First-principles data

formula  system  theory  remark  result
a-Si₃N₄ slab terminated by NH₂ (4.3 nm⁻²) and NH (4.3 nm⁻²)  reaction Ru(dmbd)(CO)3 → Ru(dmbd)(CO)2* + CO (Ru(dmbd)(CO)3 = tricarbonyl(2,3-dimethylbutadiene)ruthenium) at a full inhibitor layer of butanal (bound by butanal → C4H8O*; 0.9 per nm²), supercell area 1.16 nm², p_gas = 10 Pa  transition-state theory on r²SCAN+rVV10  not checked against measurements; a spectator ligand has slipped on or left its metal; from a constrained structure, not a true saddle; its edge-sharing tetrahedra may be unusually reactive; one patch of a glass that a learned potential made; the constraint may raise the top; the slab has a lower form; the true top may be higher; with estimated vibrations  log10(net TOF / s⁻¹) at 150 °C, without competing reactions -16.0; log10(net TOF / s⁻¹) at 250 °C, without competing reactions -12.9; log10(net TOF / s⁻¹) at 350 °C, without competing reactions -10.8
bare Ru(0001) surface  reaction HfCl4 → HfCl3* + Cl* at a full inhibitor layer of 2,2,6,6-tetramethyl-3,5-heptanedione (enol) (bound by Hthd → C11H19O2* + ½ H2; 1.9 per nm²), less one molecule per cell,, supercell area 1.57 nm², p_gas = 10 Pa  transition-state theory on r²SCAN+rVV10  not checked against measurements; the product can fall back, so it assumes a further step that takes 1 s; with estimated vibrations  log10(net TOF / s⁻¹) at 150 °C, without competing reactions -1.5; log10(net TOF / s⁻¹) at 250 °C, without competing reactions -1.1; log10(net TOF / s⁻¹) at 350 °C, without competing reactions -0.8
amorphous HfO₂ film surface with an areal OH density of 6.7/nm²  reaction O-H* + HfCp2Me2 → O-Hf(C5H5)2Me* + CH4 (HfCp2Me2 = bis(cyclopentadienyl)dimethylhafnium), supercell area 1.19 nm², p_gas = 10 Pa  transition-state theory on rev-vdW-DF2//r²SCAN+rVV10  this method missed its lab check on sticking probabilities; one patch of a glass that a learned potential made  log10(net TOF / s⁻¹) at 150 °C, without competing reactions 0.4; log10(net TOF / s⁻¹) at 250 °C, without competing reactions -0.2; log10(net TOF / s⁻¹) at 350 °C, without competing reactions -0.6; log10(net TOF / s⁻¹) at 450 °C, without competing reactions -0.9
amorphous SiO₂ film surface with an areal OH density of 4.1/nm²  reaction Mo(CO)6 → Mo(CO)5* + CO, supercell area 1.45 nm², p_gas = 10 Pa  transition-state theory on HSE06-D3(BJ)//r²SCAN+rVV10  r2SCAN+rVV10 missed its lab check on sticking probabilities; one patch of a glass that a learned potential made; the slab has a lower form  log10(net TOF / s⁻¹) at 150 °C, without competing reactions -4.2; log10(net TOF / s⁻¹) at 250 °C, without competing reactions -3.5; log10(net TOF / s⁻¹) at 350 °C, without competing reactions -3.0; log10(net TOF / s⁻¹) at 450 °C, without competing reactions -2.6
W native oxide, modeled as a-WO₃ with 4.1 OH/nm²  reaction C3H9OSi* + H2 → C3H10OSi + H* at a full inhibitor layer of (dimethylamino)trimethylsilane (bound by SiMe3(NMe2) + H* → SiC3H9* + C2H7N; 2.7 per nm²), supercell area 1.46 nm², p_gas = 10 Pa  transition-state theory on ωB97M-V//r²SCAN+rVV10  r2SCAN+rVV10 missed its lab check on layers' densities and losses; one patch of a glass that a learned potential made; the loss may only thin the layer; with estimated vibrations  log10(net TOF / s⁻¹) at 150 °C, without competing reactions -26.9; log10(net TOF / s⁻¹) at 250 °C, without competing reactions -21.4; log10(net TOF / s⁻¹) at 350 °C, without competing reactions -17.6; log10(net TOF / s⁻¹) at 450 °C, without competing reactions -14.8
bare Cu(111) surface  reaction RuO4 → RuO3* + O* at a full inhibitor layer of methanethiol (bound by MeSH → CH3S* + ½ H2; 6.1 per nm²), supercell area 1.48 nm², p_gas = 10 Pa  transition-state theory on rev-vdW-DF2//r²SCAN+rVV10  not checked against measurements; the adsorbed precursor is ionized, so this holds only at about one per cell; with estimated vibrations  log10(net TOF / s⁻¹) at 150 °C, without competing reactions 1.5; log10(net TOF / s⁻¹) at 250 °C, without competing reactions -1.1; log10(net TOF / s⁻¹) at 350 °C, without competing reactions -2.9
amorphous Al2O3 with 7.2 OH per nm²  reaction TiCl4 → TiCl3* + Cl*, 1.11 nm² cell, gas at 10 Pa  transition-state theory on optB88-vdW//r²SCAN+rVV10  r2SCAN+rVV10 missed its lab check on sticking probabilities; an unconfirmed saddle; one patch of a glass that a learned potential made; other bonds change too; the product can fall back, so it assumes a further step that takes 1 s; the saddle may be that of another motion; the slab has a lower form; with estimated vibrations  log10(net TOF / s⁻¹) at 150 °C, without competing reactions -3.4; log10(net TOF / s⁻¹) at 250 °C, without competing reactions -3.1; log10(net TOF / s⁻¹) at 350 °C, without competing reactions -4.7; log10(net TOF / s⁻¹) at 450 °C, without competing reactions -5.9
bare W(110)  reaction MoOCl4 → MoOCl3* + Cl* at a full inhibitor layer of butanethiol (bound by BuSH → C4H9* + S* + ½ H2; 2.7 per nm²), less one molecule per cell,, 1.48 nm² cell, gas at 10 Pa  transition-state theory on rev-vdW-DF2//r²SCAN+rVV10  not checked against measurements; other bonds change too; the product can fall back, so it assumes a further step that takes 1 s; with estimated vibrations  log10(net TOF / s⁻¹) at 250 °C, without competing reactions 4.1; log10(net TOF / s⁻¹) at 400 °C, without competing reactions 3.7; log10(net TOF / s⁻¹) at 550 °C, without competing reactions 3.2
bare Mo(110) surface  reaction [C2H5O]* + Hf(NMe2)4 → NMe2* + [C2H5O]Hf(NMe2)3 (Hf(NMe2)4 = tetrakis(dimethylamido)hafnium) at a full inhibitor layer of ethanol (bound by EtOH → C2H5O* + ½ H2; 5.9 per nm²), supercell area 1.54 nm², p_gas = 10 Pa  transition-state theory on optB88-vdW//r²SCAN+rVV10  not checked against measurements; an unconfirmed saddle; the separated products may be too high; with estimated vibrations  log10(net TOF / s⁻¹) at 150 °C, without competing reactions -25.7; log10(net TOF / s⁻¹) at 250 °C, without competing reactions -22.0; log10(net TOF / s⁻¹) at 350 °C, without competing reactions -19.4